Task: estimate the r2SCAN meta-GGA result for an O atom (bonded to 1 In, 1 Ga and 1 Zn at 1.84 to 2.07 Å) in amorphous 1:2:1 indium-gallium-zinc oxide (quenched structure 6, no defects) (remark: such values missed their lab check; a learned potential made the glass).
Answer: NQCC C_Q for ¹⁷O 4.84 MHz and electric-field-gradient (EFG) asymmetry η 0.19

Task: estimate the LAK on r²SCAN geometries result for an O atom (bonded to 4 Zn; 3.50 Å from the defect) at an O vacancy (charge +2; the missing O was bonded to 4 Zn; nearest metals Zn at 1.9 Å, Zn at 1.9 Å, Zn at 2.1 Å, Zn at 2.3 Å and Zn at 3.4 Å) in amorphous In-Zn oxide (In:Zn = 1:5) (remark: such values missed their lab check; a learned potential made the glass; includes a lasting rearrangement of the glass).
Answer: NQCC C_Q for ¹⁷O -2.19 MHz

Q: What does HSE06 on r²SCAN geometries give for an O atom (bonded to 4 In at 2.19 to 2.27 Å) in amorphous In-Zn-O with In:Zn = 2:1 (quenched structure 8, no defects) (remark: such values missed their lab check; a learned potential made the glass)?
A: The NQCC C_Q for ¹⁷O is 2.90 MHz.

Task: estimate the r2SCAN meta-GGA result for an O atom (bonded to 1 In and 2 Ga; 3.66 Å from the defect) at an O vacancy with one H 3.7 Å away (charge -1; as H on metal; the missing O was bonded to 1 In, 1 Ga and 1 Zn; the metals nearest to the vacant site are In at 2.2 Å, In at 2.6 Å, Ga at 3.3 Å, Zn at 3.6 Å and Ga at 3.8 Å) in amorphous 2:1:1 indium-gallium-zinc oxide (remark: such values missed their lab check; a learned potential made the glass; it may ionize in a larger cell; metals trap two of the electrons, and in HSE06 such forms are almost never as stable as charge +1; includes a lasting rearrangement of the glass).
Answer: NQCC C_Q for ¹⁷O 5.46 MHz and electric-field-gradient (EFG) asymmetry η 0.82

Q: What does r2SCAN meta-GGA give for an O atom (bonded to 1 Ga and 3 Zn; 2.73 Å from the defect) at an O vacancy (charge 0; the missing O was bonded to 1 Ga and 2 Zn; nearest metals Zn at 1.6 Å, Zn at 1.6 Å, Ga at 2.4 Å, Zn at 2.7 Å and Zn at 2.8 Å) in amorphous Ga-Zn oxide (Ga:Zn = 1:5) (remark: such values missed their lab check; a learned potential made the glass)?
A: The NQCC C_Q for ¹⁷O is -2.95 MHz and the electric-field-gradient (EFG) asymmetry η is 0.22.

Q: What does LAK on r²SCAN geometries give for an O atom (bonded to 1 In, 1 Ga and 1 Zn; to 1 In, 2 Ga and 1 Zn without the defect; 2.69 Å from the defect) at an O vacancy holding one H (charge -1; as H on metal; the missing O was bonded to 3 Ga; nearest metals Ga at 1.7 Å, Ga at 2.0 Å, Ga at 2.2 Å, Ga at 3.0 Å and Zn at 3.3 Å) in amorphous InGaZnO4 (cooled at 3 K/ps) (remark: such values missed their lab check; a learned potential made the glass; metals trap two of the electrons, and in HSE06 such forms are almost never as stable as charge +1)?
A: The NQCC C_Q for ¹⁷O is 4.07 MHz.

Q: What does r2SCAN meta-GGA give for an O atom (neighbours Ga at 1.83 Å (which has 4 O), Ga at 1.90 Å (4 O), Zn at 1.98 Å (4 O); 3.75 Å from the defect) at an O vacancy (charge 0; the missing O was bonded to 2 Ga and 2 Zn; nearest metals Ga at 1.2 Å, Ga at 1.6 Å, Zn at 2.4 Å, Zn at 2.4 Å and Zn at 3.4 Å) in amorphous Ga-Zn-O with Ga:Zn = 1:1 (remark: such values missed their lab check; a learned potential made the glass)?
A: The NQCC C_Q for ¹⁷O is 5.32 MHz and the electric-field-gradient (EFG) asymmetry η is 0.07.

Q: What does LAK on r²SCAN geometries give for an O atom (bonded to 2 Ga and 1 Zn; 2.74 Å from the defect) at an O vacancy (charge 0; the missing O was bonded to 3 Ga; nearest metals Ga at 1.4 Å, Ga at 1.6 Å, Ga at 2.0 Å, Zn at 3.4 Å and Ga at 3.5 Å) in amorphous Ga-Zn-O with Ga:Zn = 2:1 (remark: such values missed their lab check; a learned potential made the glass)?
A: The NQCC C_Q for ¹⁷O is 4.57 MHz.

Q: What does r2SCAN meta-GGA give for an O atom (bonded to 2 In and 1 Ga; 3.87 Å from the defect) at an O vacancy (charge 0; the missing O was bonded to 1 In and 2 Ga; nearest metals Ga at 1.5 Å, In at 1.9 Å, Ga at 2.2 Å, Ga at 3.4 Å and Ga at 3.5 Å) in amorphous 3:2:1 indium-gallium-zinc oxide (remark: such values missed their lab check; a learned potential made the glass)?
A: The NQCC C_Q for ¹⁷O is 3.71 MHz and the electric-field-gradient (EFG) asymmetry η is 0.33.

Q: What does r2SCAN meta-GGA give for an O atom (bonded to 1 In and 2 Zn; 3.99 Å from the defect) at interstitial H (charge +1; as a hydroxyl; nearest metals Zn at 2.2 Å, In at 2.5 Å, Zn at 2.5 Å, In at 2.5 Å and In at 2.6 Å) in amorphous 5:1:6 indium-gallium-zinc oxide (remark: such values missed their lab check; a learned potential made the glass)?
A: The NQCC C_Q for ¹⁷O is -3.43 MHz and the electric-field-gradient (EFG) asymmetry η is 0.73.

Q: What does HSE06 on r²SCAN geometries give for an O atom (bonded to 2 Ga and 1 Zn at 1.79 to 2.09 Å) in amorphous Ga-Zn-O with Ga:Zn = 5:1 (quenched structure 6, no defects) (remark: such values missed their lab check; a learned potential made the glass)?
A: The NQCC C_Q for ¹⁷O is 5.03 MHz.

Q: What does LAK on r²SCAN geometries give for an O atom (bonded to 1 In and 2 Ga; 3.26 Å from the defect) at an O vacancy (charge +2; the missing O was bonded to 1 In and 2 Ga; nearest metals In at 2.4 Å, Ga at 2.9 Å, In at 3.3 Å, Ga at 3.4 Å and Ga at 3.5 Å) in amorphous In-Ga-O with In:Ga = 1:1 (remark: such values missed their lab check; a learned potential made the glass; includes a lasting rearrangement of the glass)?
A: The NQCC C_Q for ¹⁷O is 4.34 MHz.

Task: estimate the LAK on r²SCAN geometries result for an O atom (bonded to 1 In and 2 Ga; 3.13 Å from the defect) at interstitial H (charge +1; as a hydroxyl; nearest metals Ga at 2.5 Å, Ga at 2.6 Å, In at 2.8 Å, Ga at 2.8 Å and Ga at 2.8 Å) in amorphous In-Ga-O with In:Ga = 1:5 (remark: such values missed their lab check; a learned potential made the glass; includes a lasting rearrangement of the glass).
Answer: NQCC C_Q for ¹⁷O 4.96 MHz

Task: estimate the r2SCAN meta-GGA result for an O atom (bonded to 1 In and 2 Ga at 1.82 to 2.15 Å) in amorphous In-Ga-O with In:Ga = 2:1 (quenched structure 3, no defects) (remark: such values missed their lab check; a learned potential made the glass).
Answer: NQCC C_Q for ¹⁷O 5.77 MHz and electric-field-gradient (EFG) asymmetry η 0.65

Q: What does LAK on r²SCAN geometries give for an O atom (bonded to 1 In, 1 Ga and 2 Zn; 2.51 Å from the defect) at an O vacancy (charge +2; the missing O was bonded to 2 Ga and 1 Zn; nearest metals Ga at 1.9 Å, Zn at 2.1 Å, Ga at 2.6 Å, Ga at 3.2 Å and Zn at 3.3 Å) in amorphous 1:3:2 indium-gallium-zinc oxide (remark: such values missed their lab check; a learned potential made the glass)?
A: The NQCC C_Q for ¹⁷O is -2.11 MHz.

Q: What does HSE06 on r²SCAN geometries give for an O atom (bonded to 3 In; to 4 In without the defect; 2.56 Å from the defect) at an O vacancy holding two H (charge 0; as two H on metals; the missing O was bonded to 1 In and 2 Ga; nearest metals In at 1.9 Å, Ga at 2.0 Å, Ga at 2.5 Å, Ga at 3.2 Å and Ga at 3.6 Å) in amorphous In-Ga-Zn oxide (In:Ga:Zn = 2:3:1) (remark: such values missed their lab check; a learned potential made the glass; includes a lasting rearrangement of the glass)?
A: The NQCC C_Q for ¹⁷O is 2.88 MHz.

Task: estimate the r2SCAN meta-GGA result for an O atom (bonded to 3 In; 3.92 Å from the defect) at interstitial H (charge +1; as a hydroxyl; nearest metals Ga at 2.6 Å, In at 2.6 Å, In at 2.8 Å, In at 3.0 Å and In at 3.3 Å) in amorphous 4:1:1 indium-gallium-zinc oxide (remark: such values missed their lab check; a learned potential made the glass; the structure isn't a minimum in HSE06; includes a lasting rearrangement of the glass).
Answer: NQCC C_Q for ¹⁷O -3.20 MHz and electric-field-gradient (EFG) asymmetry η 0.86

Q: What does HSE06 on r²SCAN geometries give for an O atom (bonded to 1 In and 2 Ga; 2.43 Å from the defect) at interstitial H (charge +1; as a hydroxyl; nearest metals Ga at 2.3 Å, Ga at 2.4 Å, In at 2.5 Å, Ga at 3.0 Å and In at 3.0 Å) in amorphous In-Ga-O with In:Ga = 1:2 (remark: such values missed their lab check; a learned potential made the glass; the sign means little, as η is near 1)?
A: The NQCC C_Q for ¹⁷O is 3.15 MHz.

Task: estimate the LAK on r²SCAN geometries result for an O atom (bonded to 3 Ga; to 2 Ga without the defect; 2.47 Å from the defect) at interstitial H (charge -1; as H on metal; nearest metals Ga at 1.7 Å, Ga at 1.8 Å, Ga at 2.6 Å, Ga at 2.9 Å and Ga at 3.2 Å) in Ga2O3 in the amorphous phase (remark: such values missed their lab check; a learned potential made the glass; usually not the lowest form at this charge; the sign means little, as η is near 1).
Answer: NQCC C_Q for ¹⁷O -4.61 MHz

Task: estimate the r2SCAN meta-GGA result for an O atom (bonded to 3 In and 1 Ga; 3.36 Å from the defect) at an O vacancy holding one H (charge -1; as H on metal; the missing O was bonded to 2 In and 1 Ga; nearest metals Ga at 1.6 Å, In at 1.6 Å, In at 2.8 Å, Ga at 3.2 Å and Zn at 3.5 Å) in amorphous 2:1:2 indium-gallium-zinc oxide (remark: such values missed their lab check; a learned potential made the glass; it may ionize in a larger cell; metals trap two of the electrons, and in HSE06 such forms are almost never as stable as charge +1).
Answer: NQCC C_Q for ¹⁷O 3.16 MHz and electric-field-gradient (EFG) asymmetry η 0.37

Task: estimate the LAK on r²SCAN geometries result for an O atom (bonded to 1 Ga and 2 Zn; 3.71 Å from the defect) at interstitial H (charge -1; as a hydroxyl; nearest metals Ga at 2.5 Å, Zn at 2.6 Å, Ga at 2.7 Å, Zn at 2.7 Å and Zn at 2.7 Å) in amorphous Ga-Zn-O with Ga:Zn = 1:2 (remark: such values missed their lab check; a learned potential made the glass; metals trap two of the electrons, and in HSE06 such forms are almost never as stable as charge +1).
Answer: NQCC C_Q for ¹⁷O -5.27 MHz

Q: What does r2SCAN meta-GGA give for an O atom (bonded to 2 Ga and 1 Zn at 1.80 to 1.98 Å) in amorphous 1:4:1 indium-gallium-zinc oxide (quenched structure 4, no defects) (remark: such values missed their lab check; a learned potential made the glass)?
A: The NQCC C_Q for ¹⁷O is 2.30 MHz and the electric-field-gradient (EFG) asymmetry η is 0.70.

Task: estimate the r2SCAN meta-GGA result for an O atom (of a hydroxyl; neighbours Zn at 1.90 Å (which has 4 O), Zn at 2.03 Å (4 O), Zn at 2.19 Å (4 O); H at 1.001 Å; 1.0 Å from the defect) at interstitial H (charge -1; as a hydroxyl; nearest metals Zn at 2.4 Å, Zn at 2.5 Å, Zn at 2.6 Å, Zn at 2.7 Å and In at 2.8 Å) in amorphous 1:1:2 indium-gallium-zinc oxide (remark: such values missed their lab check; a learned potential made the glass; it may ionize in a larger cell; metals trap two of the electrons, and in HSE06 such forms are almost never as stable as charge +1; the sign means little, as η is near 1).
Answer: NQCC C_Q for ¹⁷O 4.46 MHz and electric-field-gradient (EFG) asymmetry η 0.95

Task: estimate the HSE06 on r²SCAN geometries result for an O atom (neighbours Zn at 2.06 Å (which has 4 O), In at 2.17 Å (5 O), In at 2.22 Å (6 O), In at 2.33 Å (5 O); 2.49 Å from the defect) at an O vacancy (charge 0; the missing O was bonded to 3 In and 1 Zn; nearest metals In at 2.1 Å, Zn at 2.1 Å, In at 2.1 Å, In at 2.4 Å and In at 3.8 Å) in amorphous In-Zn oxide (In:Zn = 5:1) (remark: such values missed their lab check; a learned potential made the glass; it may ionize in a larger cell).
Answer: NQCC C_Q for ¹⁷O 4.36 MHz and electric-field-gradient (EFG) asymmetry η 0.19

Q: What does HSE06 on r²SCAN geometries give for an O atom (bonded to 2 In and 2 Zn at 2.00 to 2.29 Å) in amorphous In-Zn-O with In:Zn = 1:1 (quenched structure 6, no defects) (remark: such values missed their lab check; a learned potential made the glass)?
A: The NQCC C_Q for ¹⁷O is -3.04 MHz.

Task: estimate the HSE06 on r²SCAN geometries result for an O atom (bonded to 4 In at 2.15 to 2.28 Å) in amorphous 2:1:3 indium-gallium-zinc oxide (quenched structure 3, no defects) (remark: such values missed their lab check; a learned potential made the glass).
Answer: NQCC C_Q for ¹⁷O 1.00 MHz

Task: estimate the HSE06 on r²SCAN geometries result for an O atom (of a hydroxyl; neighbours Ga at 2.07 Å (which has 5 O), Ga at 2.23 Å (6 O), In at 2.26 Å (6 O); H at 0.984 Å; 0.98 Å from the defect) at interstitial H (charge -1; as a hydroxyl; nearest metals Ga at 2.5 Å, In at 2.7 Å, Ga at 2.7 Å, In at 2.9 Å and Ga at 3.1 Å) in amorphous In-Ga-Zn oxide (In:Ga:Zn = 3:1:1) (remark: such values missed their lab check; a learned potential made the glass; it may ionize in a larger cell; metals trap two of the electrons, and in HSE06 such forms are almost never as stable as charge +1; includes a lasting rearrangement of the glass).
Answer: NQCC C_Q for ¹⁷O -6.14 MHz and electric-field-gradient (EFG) asymmetry η 0.14

Q: What does r2SCAN meta-GGA give for an O atom (bonded to 3 In and 1 Ga at 2.04 to 2.40 Å) in amorphous In-Ga-O with In:Ga = 3:1 (quenched structure 5, no defects) (remark: such values missed their lab check; a learned potential made the glass)?
A: The NQCC C_Q for ¹⁷O is -2.52 MHz and the electric-field-gradient (EFG) asymmetry η is 0.48.

Task: estimate the r2SCAN meta-GGA result for an O atom (neighbours In at 2.13 Å (which has 5 O), In at 2.16 Å (5 O), In at 2.18 Å (6 O), In at 2.28 Å (5 O); 2.53 Å from the defect) at an O vacancy holding one H (charge +1; as H on metal; the missing O was bonded to 4 In; nearest metals In at 2.0 Å, In at 2.1 Å, In at 2.2 Å, In at 2.9 Å and In at 3.5 Å) in amorphous In2O3 (remark: such values missed their lab check; a learned potential made the glass; the sign means little, as η is near 1).
Answer: NQCC C_Q for ¹⁷O -2.17 MHz and electric-field-gradient (EFG) asymmetry η 0.91